Calculated properties

At the DFT-r2SCAN level, amorphous Ti62N26Zn12 (remark: a learned potential made the glass; some cells are partly ordered) shows a density of 5.07 g/cm³.